With PBEsol, we obtain for Ca<sub>2</sub>SSb<sub>2</sub>Sr<sub>2</sub> [I4/mmm, No. 139] an elastic Debye temperature of 269.8 K.

Calculations on InGa3P2Sb2 [Amm2] with SevenNet-0 (machine-learned potential) yield an elastic Debye temperature of 206.6 K.

With PBEsol, we obtain for InGa5PBi5 [Pmm2] an elastic Debye temperature of 178.5 K.

With PBEsol, we obtain for Cs<sub>4</sub>H<sub>4</sub>S<sub>3</sub>Te [Cm, No. 8] an elastic Debye temperature of 153.7 K.

Calculations on HfScY [I4mm, No. 107] with PBEsol yield an elastic Debye temperature of 234.2 K.

Calculations on CoH<sub>6</sub>Lu [R-3m, No. 166] with PBEsol yield an elastic Debye temperature of 497.4 K.

Calculations on OS<sub>2</sub>W [P6/mmm, No. 191] with PBEsol yield an elastic Debye temperature of 424.9 K.

With PBEsol, we obtain for HfMoTiZn [F-43m, No. 216] an elastic Debye temperature of 260.2 K.

Calculations on Al<sub>4</sub>CdO<sub>8</sub>Zn [C2/m, No. 12] with MACE-MPA-0 (machine-learned potential) yield an elastic Debye temperature of 645.3 K.

Calculations on PbS<sub>4</sub>Sn [P2<sub>1</sub>/c, No. 14] with PBEsol yield an elastic Debye temperature of 133.7 K.

With N12, we obtain for Ag<sub>2</sub>Hf [P6/mmm, No. 191] an elastic Debye temperature of 255.8 K.

With PBEsol, we obtain for IrSeSi [P2<sub>1</sub>/c, No. 14] an elastic Debye temperature of 394.9 K.

With PBEsol, we obtain for BaCa<sub>2</sub>F<sub>6</sub> [Immm, No. 71] an elastic Debye temperature of 368.9 K.

Calculations on Ga<sub>2</sub>PtRh<sub>3</sub> [P2/m, No. 10] with PBEsol yield an elastic Debye temperature of 377.0 K.

With r2SCAN, we obtain for AgMg<sub>2</sub>Pt [P4/mmm, No. 123] an elastic Debye temperature of 246.5 K.

Calculations on Ni<sub>2</sub>PdW [I-4m2, No. 119] with PBEsol yield an elastic Debye temperature of 397.8 K.

Calculations on RuV<sub>4</sub>W [Cmmm, No. 65] with PBEsol yield an elastic Debye temperature of 471.8 K.

With PBEsol, we obtain for Ga<sub>2</sub>HfZn [P4/mmm, No. 123] an elastic Debye temperature of 345.7 K.

With PBEsol, we obtain for CsSrAs [P4/nmm] an elastic Debye temperature of 138.8 K.

With PET-MAD-S 1.6+D3(BJ) (machine-learned potential), we obtain for NaLi3H4Se4 [C2] an elastic Debye temperature of 207.9 K.

With HISS, we obtain for FrLuTe2 [P63/mmc] an elastic Debye temperature of 157.6 K.

Calculations on SrY2Te4 [P2/m] with GAM yield an elastic Debye temperature of 186.7 K.

With PBEsol, we obtain for CdN<sub>2</sub>Ta [P4/mmm, No. 123] an elastic Debye temperature of 431.8 K.

With HSE06, we obtain for HgMg<sub>2</sub>N<sub>2</sub> [C2/m, No. 12] an elastic Debye temperature of 329.8 K.